Calculations on intermetallic Sc2Co3Ga4 (space group Fmmm) with r2SCAN meta-GGA yield a mean atomic volume of 15 A^3/atom.

Calculations on intermetallic Ti2Pd9Zn (space group P4/mmm) with r2SCAN meta-GGA yield a mean atomic volume of 15 A^3/atom.